Calculated properties

| Formula | Method | ΔWF on adsorption, 1.82 nm² per adsorbate [eV] |
|---|---|---|
| Ti(CH3CH(CH3)O)4 adsorbed on Si-terminated C54-TiSi2(111) | rev-vdW-DF2 | -1.04 |